First-principles data

DD-PBE0 on HSE06 geometries run on 4H-SiC, complex formed by a B-for-C substitution and a N-for-C substitution, 4H polytype, charge +1, spin 1/2, on the hexagonal site of C and the quasi-cubic site of C, about C1 symmetry, nucleus: Si with 3 C at 1.87 to 1.91 Å and 1 B at 1.98 Å, 1.98 Å from the atom with the most spin (remark: the isotropic part lacks core polarization) finished: Si-29 contact hyperfine constant = 0.63 MHz, ²⁹Si dipolar hyperfine coupling T (A∥ = a_iso + 2T) = -10.5 MHz
optB88-vdW//rev-vdW-DF2 run on reaction 3 RhCl(PF3)2(g) + 11 SiH3Cl(g) → Rh3Si4(s) + 6 PF3(g) + 7 SiCl2(g) + 33/2 H2(g) (remark: this method missed its lab check, putting depositions too far uphill) finished: reaction energy without zero-point or thermal corrections = 1.67 eV, Gibbs free energy of reaction at 200 °C and 1 bar partial pressure of each gas = -8.68 eV, Gibbs free energy of reaction at 300 °C and 1 bar partial pressure of each gas = -10.58 eV, Gibbs free energy of reaction at 400 °C and 1 bar partial pressure of each gas = -12.49 eV
rev-vdW-DF2 run on reaction Ta(N(CH3)2)3(NH2)* + H* → Ta(N(CH3)2)2(NH2)* + HN(CH3)2* on N-terminated ε-TaN(10-11) finished: d_TS(Ta-N), breaking bond = 2.54 Å, N–H distance in the transition state, forming bond = 1.21 Å, transition-state imaginary-mode wavenumber with immobile slab atoms, sign dropped = 374 cm^-1, Q_ads^TS (Bader, net) = -0.11 e, zero-point energy correction to the forward activation energy = -0.03 eV
LAK on r2SCAN geometries run on non-crystalline Ga-Zn oxide of metal composition Ga:Zn = 2:1, O atom (bonded to 1 Ga and 2 Zn; 3.89 Å from the defect) at interstitial H (charge +1; as a hydroxyl; nearest metals Ga at 2.4 Å, Zn at 2.5 Å, Ga at 2.7 Å, Ga at 2.8 Å and Zn at 2.8 Å) (remark: such values missed their lab check; a learned potential made the glass; the sign means little, as η is near 1) finished: ¹⁷O NMR quadrupolar coupling parameter C_Q = -4.17 MHz
r2SCAN+rVV10 run on La(iPrCp)3 adsorbed on α-cristobalite SiO2(101) with 4.9 single silanols per nm², adsorbed as the whole molecule, 0.61 per square nanometre finished: E_def(surface) = 0.24 eV, adsorbate deformation energy = 0.34 eV, interaction energy between the deformed adsorbate and the deformed surface = -2.08 eV, nonlocal dispersion contribution to the adsorption energy = -0.76 eV
CCSD(T)//PBE0-D3(BJ) run on gas-phase reaction Ir(MeCp)(chd) → IrH(chd) + cyclo[C(CH2)CHCHCHCH], chd: 1,3-cyclohexadiene (remark: the same calculation in ωB97M-V missed its lab check on main-group barriers; the saddle lies below the separated products; a bond opens before this saddle, over an unknown barrier) finished: enthalpy of activation at 298 K for a single step = 204.0 kJ mol⁻¹
HSE06 run on tetragonal Nb₅Ge₃, after r2SCAN structural relaxation finished: ballistic-limit conductance per cross-sectional area, current crossing the (001) plane = 0.245 ×10¹⁵ S/m², ballistic-limit conductance per cross-sectional area, current crossing the (100) plane = 0.309 ×10¹⁵ S/m², ballistic-limit conductance per cross-sectional area, current crossing the (110) plane = 0.321 ×10¹⁵ S/m², ballistic-limit conductance per cross-sectional area, current crossing the (101) plane = 0.274 ×10¹⁵ S/m², ballistic-limit conductance per cross-sectional area, current crossing the (111) plane = 0.287 ×10¹⁵ S/m²
one-shot HSE06 on r2SCAN+rVV10 orbitals and geometries run on freestanding anatase (I41/amd) TiO₂ (101) slab with 4 cation layers, 2×1 lateral supercell (A = 39 Å²), top and bottom surfaces each carrying 2 HCl (remark: not checked against measurements; sensitive to the arrangement of H) finished: ionisation energy change ΔIE from the bare film (bulk band-edge reference, two-face average) = 0.71 eV